{"formula": "EtSH adsorbed on bare Ru(10-10)", "case": "coverage 1.09 per nm², reacted: split into C2H5S (on Ru) and H (on Ru), 1 S-H bond opened", "xc": "vdW-DF2", "remark": "the same calculation in r2SCAN+rVV10 missed its lab check; other products may be lower", "E_ads for reactive adsorption from the gas phase (negative if exothermic) [eV]": -2.13}
{"formula": "HBr adsorbate on OCH₃-modified α-cristobalite SiO₂(101) (OCH₃: 4.9 nm⁻²)", "case": "coverage 0.61 per nm², reacted: split into CH3Br (with CH3 from the surface, unbound) and H (on O), 1 Br-H bond opened", "xc": "HSE06-D3//r2SCAN+rVV10", "remark": "not checked against measurements; other products may be lower", "E_ads for reactive adsorption from the gas phase (negative if exothermic) [eV]": -0.82}